crystal & space group & case & expt. & theory & result \\
\hline
Ni$_7$Pd & #225 & (110)-oriented surface & - & r2SCAN meta-GGA & surface energy 2.26 J/m² \\
Ca3LaCu3O6Cl2 & I4mm & - & - & r2SCAN+rVV10 & volume 14.0 Å³ per atom \\
MgBeSi$_2$P$_4$ & #82 & Al$_\text{P}$ & - & r2SCAN, against HSE06's band edges & defect's donor level, below the conduction-band bottom 1.13 eV; defect's deepest level, from the nearer band edge 0.84 eV \\
MgNbO$_3$ & #2 & - & - & HSE06 hybrid DFT & theoretical band gap 1.70 eV \\
HfZr$_2$Ge & #86 & (130)-oriented surface & - & r2SCAN meta-GGA & work function 3.60 eV \\
K2Nb3Se6 & P63/mcm & - & - & DFT (PBEsol) & formation energy -1.08 eV per atom \\
Ba5Zn3O & P4/mmm & - & - & r2SCAN+rVV10 & net magnetic moment 0.00 μB per atom \\
CsCo$_3$O$_6$ & #63 & - & - & r2SCAN meta-GGA & volume 14.3 Å³ per atom \\
rhombohedral perovskite LaNiO$_3$ & - & - & density 7.212 g/cm³ (perovskite, from unit-cell volume) & r2SCAN meta-GGA & density 7.24 g/cm³; energy above competing phases -65 meV/atom; cohesive energy 5.91 eV/atom; states at Fermi level 0.12 per eV per atom \\
Ba$_2$FeWO$_8$ & #82 & - & - & r2SCAN meta-GGA & bulk modulus 66 GPa \\
RaIrGa4 & Pmma & (001) surface & - & DFT (PBEsol) & work function 2.28 eV \\
PtSbI & #11 & - & - & r2SCAN+rVV10 & volume 28.9 Å³ per atom \\